Computed values

With HSE06@PBE, we obtain for the neutral point defect S_{Ga} in a sheet of gallium(II) sulfide (36-atom cell) (remark: doubtful) an electron affinity of 5.8 eV.
Calculations on the (001) face of stishovite (silica) [P4₂/mnm, no. 136] (4.0 Å film) with LDA yield an electron affinity of 5.2 eV. Experimentally, SiO2 (amorphous) has an electron affinity of 0.9 eV (298 K).
With rev-vdW-DF2, we obtain for the (11-20) face of rhombohedral sodium tantalate [R3c, no. 161] (5.5 Å film) an electron affinity of 2.1 eV.
Calculations on a (110) film of PbS (about 8 Å thick, with Ge for the outermost Pb) with HSE06 yield an electron affinity of 4.3 eV.
With PBEsol, we obtain for the (11-20) surface of wurtzite HgS [P63mc] (10.4 Å film) (remark: doubtful: the cells may differ in a second way, such as a distortion that only some of them made, so their differences needn't come from the stated change) an electron affinity of 4.3 eV.
With PBE, we obtain for the (100) face of orthorhombic GaAlO₃ [Pmn2₁, no. 31] (10.7 Å film) (remark: doubtful: the cells may differ in a second way, such as a distortion that only some of them made, so their differences needn't come from the stated change) an electron affinity of 4.3 eV.
With PBE, we obtain for the (11-20) face of trigonal Ga₂PAs [P3m1, no. 156] (3.9 Å film) an electron affinity of 3.7 eV.
Calculations on the (100) face of orthorhombic BiTaTe₄ [Pmn2₁, no. 31] (7.7 Å film) with PBEsol yield an electron affinity of 4.3 eV.
Calculations on the (11-20) face of ferroelectric lithium tantalate [R3c, no. 161] (10.3 Å film) with PBEsol yield an electron affinity of 3.3 eV.
Calculations on the (11-20) face of trigonal AlBNP [P3m1, no. 156] (6.3 Å film) with PBEsol yield an electron affinity of 3.5 eV.
With LDA, we obtain for the (11-20) surface of HgGaAlO4 [R3m] (4.7 Å film) an electron affinity of 5.2 eV.
With PBEsol, we obtain for a free-standing 2D crystal of chromium(III) oxychloride an electron affinity of 4.9 eV.
With HSE06, we obtain for a free-standing 2D crystal of rhombohedral GeSb₂Se₂Te₂ [R3m, no. 160] (2 layers) (remark: doubtful: the step to a band edge, which was taken from another method's bands, may not hold here) an electron affinity of 4.7 eV.
With HSE06@PBE, we obtain for the (010) face of orthorhombic Ga₂AlAs₃ [Imm2, no. 44] (6.0 Å film) an electron affinity of 4.8 eV.
With HSEsol, we obtain for the (110) surface of rock-salt BaTe [Fm-3m] (9.8 Å film) an electron affinity of 2.4 eV. Experimentally, BaTe (cubic, Fm-3m) has an electron affinity of 1.43 eV (298 K).
With r2SCAN, we obtain for the (100) face of tetragonal KH₂N [P4₂/ncm, no. 138] (9.9 Å film) an electron affinity of 1.3 eV.
With rev-vdW-DF2, we obtain for a free-standing 2D crystal of δ-gallium selenide (1 layer) an electron affinity of 4.1 eV. Measurements on GaSe (phase not stated) find an electron affinity of 3.35 eV.
With PBE+D3(BJ), we obtain for a free-standing 2D crystal of O1-nickel dioxide [P-3m1, no. 164] (3 layers) an electron affinity of 7.1 eV.
Calculations on the (100) face of monoclinic Pb₆S₅Se [C2/m, no. 12] (12.8 Å film) with PBE yield an electron affinity of 3.4 eV.
With PBEsol, we obtain for the (10-10) surface of hexagonal diamond Sn [P63/mmc] (8.0 Å film, hydrogen-capped) an electron affinity of 3.9 eV.
Calculations on the (010) face of monoclinic Zn₃S₂Se [Cc, no. 9] (17.2 Å film) with HSE06@PBE yield an electron affinity of 3.2 eV.
With r2SCAN, we obtain for a free-standing 2D crystal of monoclinic AgInI₄ [P2/m, no. 10] (3 layers) an electron affinity of 5.0 eV.
With HSE06@PBE, we obtain for the (11-20) face of trigonal MgZnSSe [P3m1, no. 156] (16.1 Å film) an electron affinity of 3.5 eV.
Calculations on the (11-20) face of trigonal Cd₂SSe [P3m1, no. 156] (8.6 Å film) with PBE yield an electron affinity of 4.3 eV.
Calculations on the (001) face of orthorhombic CsCNO [Pnma, no. 62] (11.2 Å film) with HSE06@PBE yield an electron affinity of 1.0 eV.
With r2SCAN+D3(BJ), we obtain for the (110) face of zinc blende aluminum phosphide (7.7 Å film) an electron affinity of 4.3 eV.
Calculations on the (0001) face of beta-silicon nitride (5.9 Å film) with LDA yield an electron affinity of 4.2 eV. When Si3N4 (amorphous) is measured, the electron affinity is 2 eV.
Calculations on the (11-20) surface of 2H-LiNbS2 [P63/mmc] (6.7 Å film) with PBE yield an electron affinity of 3.9 eV.
With PBE, we obtain for the (11-20) face of rhombohedral CaHfO₂F₂ [R3m, no. 160] (5.6 Å film) an electron affinity of 2.7 eV.
With LDA, we obtain for a free-standing 2D crystal of rhombohedral SnSb₂Te₄ [R-3m, no. 166] (1 layer) an electron affinity of 4.5 eV.
With WC, we obtain for the (110) surface of LiAgF2 [Pmn21] (8.5 Å film) an electron affinity of 4.6 eV.
With PBE, we obtain for the (110) surface of MgPb4SnS6 [P2/m] (7.2 Å film) an electron affinity of 3.7 eV.